First-principles data

yttrium nickel rhodium arsenide (Y2Ni3RhAs4) (space group P-4m2, no. 115) by r2SCAN meta-GGA => B0 138 GPa